According to r2SCAN+rVV10, a film of tetragonal Sr<sub>2</sub>ZnN<sub>2</sub>(110) on hexagonal SrAs(10-10) has an interface separation energy of 0.972 J/m^2, a shortest interfacial contact distance of 2.59 Å and an interface dipole Δ of -0.284 eV. At the r2SCAN+rVV10 level, Pm-3m NdCd(110) on P213 CoSi(110) shows an interface separation energy of 2.67 J/m^2, a shortest interfacial contact distance of 2.63 Å and a contact potential difference Φ(film) − Φ(substrate) of -1.52 eV. At the r2SCAN+rVV10 level, a film of hexagonal AlN(10-10) on orthorhombic BeSiN<sub>2</sub>(010) shows an interface separation energy of 2.58 J/m^2, a shortest interfacial contact distance of 1.80 Å and an interface dipole Δ of -0.859 eV. According to r2SCAN+rVV10, R32 Ni3Se2(10-11) on Fm-3m Cu(111), fit 4 has an interface separation energy of 1.74 J/m^2, a shortest interfacial contact distance of 2.35 Å and a contact potential difference Φ(film) − Φ(substrate) of -0.261 eV. According to r2SCAN+rVV10, P42/mnm CoF2(100) on F-43m GaAs(110) has an interface separation energy of 0.797 J/m^2, a shortest interfacial contact distance of 1.91 Å and an interface dipole Δ of 0.0602 eV. According to r2SCAN+rVV10, a film of tetragonal BaCu<sub>2</sub>O<sub>2</sub>(001) on tetragonal LaCuOSe(102) has an interface separation energy of 1.17 J/m^2, a shortest interfacial contact distance of 1.89 Å and an interface dipole Δ of -1.88 eV. At the r2SCAN+rVV10 level, a film of cubic Sc<sub>3</sub>InN(100) on orthorhombic GeAsSe(001) (remark: this method failed a lab check: work of separation) shows an interface separation energy of 2.31 J/m^2. According to r2SCAN+rVV10, a film of cubic PbS(110) on cubic InAs(110), fit 3 has an interface separation energy of 0.944 J/m^2, a shortest interfacial contact distance of 2.58 Å and an interface dipole Δ of -0.555 eV.